Q: What does LDA give for In<sub>6</sub>BiSb<sub>2</sub>Se<sub>3</sub> (#12) (remark: doubtful: the cell and its end members may not have kept one structure)?
A: The formation energy referenced to the P4/mmm phases of In<sub>2</sub>SbSe and In<sub>2</sub>BiSe is 0.053 meV per atom.

Q: What does BLYP give for In<sub>6</sub>Bi<sub>2</sub>SbSe<sub>3</sub> (#12) (remark: doubtful: it includes the strain energy of another functional's geometry)?
A: The formation energy referenced to the P4/mmm phases of In<sub>2</sub>SbSe and In<sub>2</sub>BiSe is 0.388 meV per atom.